| compound | method | interface distance d_int [Å] |
|---|---|---|
| Sn(100)/Al₂O₃(0001) (corundum type) | r2SCAN+rVV10 | 2.46 |
| Ni(111)/ZrO2-terminated cubic perovskite-structured BaZrO₃(001) | r2SCAN+rVV10 | 2.19 |
| Ti(0001)/rutile-structured ZnF₂(110) | r2SCAN+rVV10 | 1.19 |
| Al(001)/FeB-structured TiB(210) | r2SCAN+rVV10 | 1.69 |
| Pt₃Sn(111)/wurtzite-structured ZnO(112̄0) | r2SCAN+rVV10 | 2.19 |
| Cr(110)/rock salt-structured MgO(001) | r2SCAN+rVV10 | 2.47 |
| Ag(001)/rock salt-structured KBr(110) | r2SCAN+rVV10 | 2.83 |
| Al(111) on NaCl(110) (rock salt structure) | r2SCAN+rVV10 | 2.90 |
| Cu(111)/TiO₂(101) (rutile type) | r2SCAN+rVV10 | 1.90 |
| Ca(001)/FeB-structured HfSi(210) | r2SCAN+rVV10 | 2.31 |
| Cu₃Au(111)/wurtzite-structured AlN(101̄0) | r2SCAN+rVV10 | 2.18 |
| Cd(0001) on Si-ended La2SiO5(010) (X1 oxyorthosilicate structure) | r2SCAN+rVV10 | 2.33 |
| Cu(001)/delafossite-structured PtCoO₂(011̄2) | r2SCAN+rVV10 | 1.69 |
| Nb(110)/rock salt-structured KCl(001) | r2SCAN+rVV10 | 2.91 |
| Fe(110)/C(111) (diamond type) | r2SCAN+rVV10 | 1.87 |
| Pd(111)/HfO₂(001) (baddeleyite type) | r2SCAN+rVV10 | 1.67 |
| Co(0001)/ZrO₂(001) (baddeleyite type) | r2SCAN+rVV10 | 1.45 |
| Al3Sc(111) on NiSi2(110) (fluorite structure) | r2SCAN+rVV10 | 2.15 |
| Nb(110) on MgAl2O4(001) (spinel structure) | r2SCAN+rVV10 | 2.39 |
| Al(111)/zinc blende-structured BP(110) | r2SCAN+rVV10 | 2.04 |
| Nb(110)/HfO₂(210) (polar orthorhombic hafnia type) | r2SCAN+rVV10 | 1.49 |
| Hf(0001)/fluorite-structured ThO₂(111) | r2SCAN+rVV10 | 1.37 |
| Cu(111)/ZrO₂(100) (polar orthorhombic hafnia type) | r2SCAN+rVV10 | 1.68 |
| NiAl(110)/ThH2-structured Pt₂Si(100) | r2SCAN+rVV10 | 2.00 |